Calculated properties

Within rev-vdW-DF2//r2SCAN+rVV10, a full inhibitor layer of methanesulfonic acid (bound by MeSO3H + OH* → CH3SO3* + H2O) on non-crystalline Al₂O₃ with 7.2 surface OH groups per square nanometer (3.6 molecules per nm² in a 1.11 nm² surface cell) (remark: r2SCAN+rVV10 missed its lab check on layers' densities and losses; one patch of a glass that a learned potential made; the slab has a lower form) is found to have a mean reaction energy, ΔE_rxn, per molecule of -0.88 eV and a ΔE for re-adding the most weakly bound molecule to the layer of -0.54 eV. Within r2SCAN+rVV10, a full inhibitor layer of (3-aminopropyl)triethoxysilane (bound by APTES → SiC7H18NO2* + C2H5O*) on clean (110) facet of W (1.3 molecules per nm² in a 1.48 nm² surface cell) (remark: this method missed its lab check on layers' densities and losses) is found to have a mean reaction energy, ΔE_rxn, per molecule of -3.58 eV and a ΔE for re-adding the most weakly bound molecule to the layer of -2.99 eV. A full inhibitor layer of 3-hexyne (bound by hexyne + H* → C6H11*) on amorphous Ta2O5 with 4.7 OH per nm² (1.27 nm² cell, 3.1 molecules per nm²) was studied in r2SCAN+rVV10 (remark: this method missed its lab check on layers' densities and losses; one patch of a glass that a learned potential made; the slab has a lower form; this layer may not form), where its mean reaction energy, ΔE_rxn, per molecule equals -1.88 eV and its ΔE for re-adding the most weakly bound molecule to the layer equals -1.88 eV. A full inhibitor layer of butylphosphonic acid (bound by BuPO3H2 → PC4H10O3* + ½ H2) on clean (111) facet of Cu (5.4 molecules per nm² in a 1.48 nm² surface cell) was studied in r2SCAN+rVV10 (remark: this method missed its lab check on layers' densities and losses), where its mean reaction energy, ΔE_rxn, per molecule equals -1.73 eV and its ΔE for re-adding the most weakly bound molecule to the layer equals -1.76 eV. Within optB88-vdW//r2SCAN+rVV10, a full inhibitor layer of trimethoxy(propyl)silane (bound by Si(nPr)(OMe)3 + H* → SiC5H13O2* + CH4O) on amorphous WO₃ with 4.1 OH/nm² (model of the native oxide on W) (2.0 molecules per nm² in a 1.46 nm² surface cell) (remark: r2SCAN+rVV10 missed its lab check on layers' densities and losses; one patch of a glass that a learned potential made) is found to have a mean reaction energy, ΔE_rxn, per molecule of -0.93 eV and a ΔE for re-adding the most weakly bound molecule to the layer of -0.91 eV. A full inhibitor layer of benzotriazole (bound by benzotriazole → C6H5N3*) on bare Ru(0001) (1.57 nm² cell, 1.9 molecules per nm²) was studied in r2SCAN+rVV10 (remark: this method missed its lab check on layers' densities and losses), where its mean reaction energy, ΔE_rxn, per molecule equals -4.20 eV and its ΔE for re-adding the most weakly bound molecule to the layer equals -3.48 eV. Within rev-vdW-DF2//r2SCAN+rVV10, a full inhibitor layer of benzotriazole (bound by benzotriazole + OH* → C6H4N3* + H2O) on non-crystalline SiO₂ with 4.1 surface OH groups per square nanometer (2.1 molecules per nm² in a 1.45 nm² surface cell) (remark: r2SCAN+rVV10 missed its lab check on layers' densities and losses; one patch of a glass that a learned potential made; the full layer is unfavourable at 200 °C and 100 Pa; the slab has a lower form) is found to have a mean reaction energy, ΔE_rxn, per molecule of 0.26 eV and a ΔE for re-adding the most weakly bound molecule to the layer of 0.33 eV. A full inhibitor layer of ethanol (bound by EtOH + OH* → C2H5O* + H2O) on Cu2O(100) with 5.6 bridging OH per nm² (a model of copper's native oxide) (1.43 nm² cell, 5.6 molecules per nm²) was studied in optB88-vdW//r2SCAN+rVV10 (remark: r2SCAN+rVV10 missed its lab check on layers' densities and losses), where its mean reaction energy, ΔE_rxn, per molecule equals -0.24 eV and its ΔE for re-adding the most weakly bound molecule to the layer equals -0.25 eV. Within rev-vdW-DF2//r2SCAN+rVV10, a full inhibitor layer of hexamethyldisilazane (bound by SiMe3(NHSiMe3) → SiC3H10N* + SiC3H9*) on clean (110) facet of Mo (1.3 molecules per nm² in a 1.54 nm² surface cell) (remark: r2SCAN+rVV10 missed its lab check on layers' densities and losses) is found to have a mean reaction energy, ΔE_rxn, per molecule of -2.25 eV and a ΔE for re-adding the most weakly bound molecule to the layer of -2.23 eV. A full inhibitor layer of methoxytrimethylsilane (bound by SiMe3(OMe) + H* → SiC3H9* + CH4O) on amorphous HfO2 with 6.7 OH per nm² (1.19 nm² cell, 2.5 molecules per nm²) was studied in HSE06-D3(BJ)//r2SCAN+rVV10 (remark: r2SCAN+rVV10 missed its lab check on layers' densities and losses; one patch of a glass that a learned potential made), where its mean reaction energy, ΔE_rxn, per molecule equals -0.54 eV and its ΔE for re-adding the most weakly bound molecule to the layer equals -0.41 eV. Within ωB97M-V//r2SCAN+rVV10, a full inhibitor layer of butylphosphonic acid (bound by BuPO3H2 + H* → PC4H10O3* + H2) on H-passivated Si(100)-2×1 with each dimer atom bonded to one H (5.1 molecules per nm² in a 1.18 nm² surface cell) (remark: r2SCAN+rVV10 missed its lab check on layers' densities and losses; this layer may not form) is found to have a mean reaction energy, ΔE_rxn, per molecule of -1.55 eV and a ΔE for re-adding the most weakly bound molecule to the layer of -1.26 eV. Within HSE06-D3(BJ)//r2SCAN+rVV10, a full inhibitor layer of 2,2,6,6-tetramethyl-3,5-heptanedione (enol) (bound by Hthd + NH2* → C11H19O2* + NH3) on a-Si₃N₄ with 4.3 NH₂/nm² and 4.3 NH/nm² (1.7 molecules per nm² in a 1.16 nm² surface cell) (remark: r2SCAN+rVV10 missed its lab check on layers' densities and losses; one patch of a glass that a learned potential made; the slab has a lower form; this layer may not form) is found to have a mean reaction energy, ΔE_rxn, per molecule of -0.54 eV and a ΔE for re-adding the most weakly bound molecule to the layer of -0.67 eV. Within rev-vdW-DF2//r2SCAN+rVV10, a full inhibitor layer of butylphosphonic acid (bound by BuPO3H2 → PC4H10O3* + ½ H2) on clean (111) facet of Pt (4.8 molecules per nm² in a 1.67 nm² surface cell) (remark: r2SCAN+rVV10 missed its lab check on layers' densities and losses; the full layer is bonded otherwise than a lone molecule) is found to have a mean reaction energy, ΔE_rxn, per molecule of -0.99 eV and a ΔE for re-adding the most weakly bound molecule to the layer of -1.38 eV. A full inhibitor layer of acetic acid (bound by AcOH → C2H3O2* + ½ H2) on clean TiN(100) surface (5.6 molecules per nm² in a 1.78 nm² surface cell) was studied in RPBE//r2SCAN+rVV10 (remark: r2SCAN+rVV10 missed its lab check on layers' densities and losses), where its mean reaction energy, ΔE_rxn, per molecule equals -1.32 eV and its ΔE for re-adding the most weakly bound molecule to the layer equals -1.20 eV. A full inhibitor layer of ethanol (bound by EtOH + OH* → C2H5O* + H2O) on Mo native oxide, modeled as a-MoO₃ with 4.1 OH/nm² (3.4 molecules per nm² in a 1.46 nm² surface cell) was studied in HSE06-D3(BJ)//r2SCAN+rVV10 (remark: r2SCAN+rVV10 missed its lab check on layers' densities and losses; one patch of a glass that a learned potential made), where its mean reaction energy, ΔE_rxn, per molecule equals -0.08 eV and its ΔE for re-adding the most weakly bound molecule to the layer equals 0.04 eV. A full inhibitor layer of 3-hexyne (bound by hexyne + H* → C6H11*) on amorphous TiO2 with 4.1 OH per nm² (1.46 nm² cell, 2.7 molecules per nm²) was studied in ωB97M-V//r2SCAN+rVV10 (remark: r2SCAN+rVV10 missed its lab check on layers' densities and losses; one patch of a glass that a learned potential made; sensitive to the site), where its mean reaction energy, ΔE_rxn, per molecule equals -1.64 eV and its ΔE for re-adding the most weakly bound molecule to the layer equals -1.47 eV. A full inhibitor layer of butanethiol (bound by BuSH + OH* → C4H9S* + H2O) on wurtzite CoO(0001) with 5.7 bridging OH per nm² (a model of cobalt's native oxide) (1.40 nm² cell, 5.7 molecules per nm²) was studied in rev-vdW-DF2//r2SCAN+rVV10 (remark: r2SCAN+rVV10 missed its lab check on layers' densities and losses; this method nearly closes the oxide's gap), where its mean reaction energy, ΔE_rxn, per molecule equals -0.99 eV and its ΔE for re-adding the most weakly bound molecule to the layer equals -1.03 eV.